At the DFT-r2SCAN level, gold aluminum tungsten oxide (AuAlWO6) (space group Pmma, orthorhombic) shows a crystal density of 7.12 g cm⁻³, an energy relative to competing phases of 73 meV/atom and an energy of cohesion of 5.47 eV/atom.

According to r²SCAN+rVV10, MoRb10As14O2S2I2 (space group P1, triclinic) has a crystal density of 3.55 g cm⁻³ and an energy of cohesion of 3.19 eV/atom.

At the r²SCAN+rVV10 level, InAlSe2 (space group I4/mcm) shows a crystal density of 4.91 g cm⁻³, an energy of cohesion of 3.73 eV/atom and a DOS at E_F of 0.018 per eV per atom.

According to DFT-r2SCAN, beryllium boride (Be2B) (space group I4/mcm, tetragonal) has a crystal density of 2.23 g cm⁻³, an energy relative to competing phases of 236 meV/atom, an energy of cohesion of 4.41 eV/atom and a DOS at E_F of 0.14 per eV per atom. Experimentally, Be2B (cubic, Fm-3m) has a density of 1.89 g/cm³.

According to DFT-r2SCAN, AlInSe2S (space group P61, hexagonal) has a crystal density of 4.27 g cm⁻³, an energy relative to competing phases of 8 meV/atom and an energy of cohesion of 3.73 eV/atom.

At the DFT-r2SCAN level, the Mo-Ru compound MoRu3 (space group P63/mmc, hexagonal) shows a crystal density of 11.86 g cm⁻³, an energy relative to competing phases of -20 meV/atom, an energy of cohesion of 6.18 eV/atom and a DOS at E_F of 0.98 per eV per atom.

At the r²SCAN+rVV10 level, zinc cobalt telluride (Zn3CoTe5) (space group P3, trigonal) shows a crystal density of 6.16 g cm⁻³, an energy relative to competing phases of 51 meV/atom, an energy of cohesion of 2.88 eV/atom and a DOS at E_F of 0.23 per eV per atom.

According to DFT-r2SCAN, Mn3Cu4Si (space group R-3m) has a crystal density of 7.39 g cm⁻³, an energy relative to competing phases of 132 meV/atom, an energy of cohesion of 3.77 eV/atom and a DOS at E_F of 0.55 per eV per atom.

At the r²SCAN+rVV10 level, bismuth aluminum selenide (BiAl2Se5) (space group C2/c, monoclinic) shows a crystal density of 4.79 g cm⁻³, an energy relative to competing phases of 67 meV/atom and an energy of cohesion of 3.64 eV/atom.

At the DFT-r2SCAN level, Ba2LaPaO6 (space group Fm-3m) shows a crystal density of 6.64 g cm⁻³, an energy relative to competing phases of 85 meV/atom and an energy of cohesion of 6.63 eV/atom.

According to r²SCAN+rVV10, FeBSe3 (space group Pnnm, orthorhombic) has a crystal density of 6.41 g cm⁻³, an energy relative to competing phases of 156 meV/atom, an energy of cohesion of 4.01 eV/atom and a DOS at E_F of 0.21 per eV per atom.

At the r²SCAN+U level, WCoBO6 (space group C2, monoclinic) shows a crystal density of 6.21 g cm⁻³ and an energy relative to competing phases of 78 meV/atom.

According to r²SCAN+rVV10, FeP3N6 (space group Ibam, orthorhombic) has a crystal density of 3.82 g cm⁻³ and an energy of cohesion of 4.88 eV/atom.

At the DFT-r2SCAN level, ruthenium beryllium oxide (Ru2BeO) (space group P3m1, trigonal) shows a crystal density of 9.02 g cm⁻³, an energy of cohesion of 6.14 eV/atom and a DOS at E_F of 0.399 per eV per atom.

At the r²SCAN+rVV10 level, CuSnP (space group P3m1) shows a crystal density of 5.69 g cm⁻³, an energy of cohesion of 3.61 eV/atom and a DOS at E_F of 0.117 per eV per atom.

According to DFT-r2SCAN, Li4CaTeI4 (space group C2/m) has a crystal density of 3.46 g cm⁻³, an energy relative to competing phases of 70 meV/atom and an energy of cohesion of 3.00 eV/atom.

At the DFT-r2SCAN level, Al2Hf3N5 (space group P63/mmc) shows a crystal density of 9.36 g cm⁻³, an energy relative to competing phases of 382 meV/atom, an energy of cohesion of 6.44 eV/atom and a DOS at E_F of 0.19 per eV per atom.

At the DFT-r2SCAN level, Fe2PdAs2 (space group I4/mmm) shows a crystal density of 8.11 g cm⁻³, an energy relative to competing phases of 334 meV/atom, an energy of cohesion of 3.71 eV/atom and a DOS at E_F of 0.30 per eV per atom.

According to DFT-r2SCAN, the Th-Tc-Co compound ThTcCo (space group Imma, orthorhombic) has a crystal density of 11.90 g cm⁻³, an energy relative to competing phases of 15 meV/atom, an energy of cohesion of 5.75 eV/atom and a DOS at E_F of 0.75 per eV per atom.

At the DFT-r2SCAN level, barium scandium fluoride (BaScF) (space group I4/mmm, tetragonal) shows a crystal density of 3.63 g cm⁻³, an energy relative to competing phases of 311 meV/atom, an energy of cohesion of 4.10 eV/atom and a DOS at E_F of 0.55 per eV per atom.

According to r²SCAN+U, manganese iron fluoride (MnFeF5) (space group Cmme, orthorhombic) has a crystal density of 3.62 g cm⁻³.

According to DFT-r2SCAN, hafnium cobalt silicide (HfCo2Si2) (space group I4/mmm, tetragonal) (nonmagnetic calculation) has a crystal density of 8.96 g cm⁻³, an energy of cohesion of 5.72 eV/atom and a DOS at E_F of 0.404 per eV per atom.

According to DFT-r2SCAN, sodium calcium copper chloride (NaCaCuCl4) (space group Pnma, orthorhombic) has a crystal density of 2.58 g cm⁻³ and an energy of cohesion of 3.68 eV/atom.

At the DFT-r2SCAN level, InRhTiO5 (space group P1) shows a crystal density of 6.51 g cm⁻³, an energy relative to competing phases of 103 meV/atom and an energy of cohesion of 5.34 eV/atom.

At the DFT-r2SCAN level, copper platinum ruthenium oxide (Cu2PtRuO5) (space group P2/m, monoclinic) shows a crystal density of 8.23 g cm⁻³, an energy relative to competing phases of 110 meV/atom, an energy of cohesion of 4.53 eV/atom and a DOS at E_F of 0.30 per eV per atom.

According to DFT-r2SCAN, CrGeO3(OH) (space group P21) has a crystal density of 5.32 g cm⁻³ and an energy of cohesion of 4.85 eV/atom.

At the r²SCAN+U level, scandium gallium titanium oxide (ScGaTiO5) (space group P212121, orthorhombic) (nonmagnetic calculation) shows a crystal density of 4.49 g cm⁻³.

According to DFT-r2SCAN, AlSi4C4N (space group P3m1) has a crystal density of 3.23 g cm⁻³, an energy relative to competing phases of 26 meV/atom and an energy of cohesion of 6.29 eV/atom.

According to r²SCAN+U, gadolinium molybdenum oxide (GdMoO3) (space group Pnma, orthorhombic) has a crystal density of 7.92 g cm⁻³ and an energy relative to competing phases of -38 meV/atom.

At the r²SCAN+U level, rubidium copper cobalt oxide (RbCuCoO2) (space group P21, monoclinic) shows a crystal density of 4.23 g cm⁻³ and an energy relative to competing phases of 37 meV/atom.

According to r²SCAN+U, CuSiO3 (space group Pbcm, orthorhombic) has a crystal density of 3.97 g cm⁻³ and an energy relative to competing phases of 34 meV/atom.

According to r²SCAN+rVV10, IrO(AsO4) (space group Pnma) has a crystal density of 6.58 g cm⁻³, an energy relative to competing phases of 93 meV/atom, an energy of cohesion of 4.52 eV/atom and a DOS at E_F of 0.29 per eV per atom.